Computed values

formula  symmetry  case  method  remark  result
Ga3AlAs4  Cm  -1% biaxial strain in the (001) plane  GFN1-xTB (tight binding)  -  energy relative to the unstrained structure 1.395 meV/atom; average in-plane stress (σ_xx + σ_yy)/2 (tensile > 0) -0.992 GPa
Ni2WSn  Fm-3m  -  SevenNet-l3i5 (machine-learned potential)  without LO-TO splitting  top zone-centre optical mode 166 cm^-1
orthorhombic Cd3ZnTe2Se2  Cmm2  ε_biax = +0.5% in the (010) plane  PBE  -  average volume per atom 31 Å^3/atom
rhombohedral YAl3N4  R-3m  -  PBEsol  -  theoretical bandgap energy 0.4 eV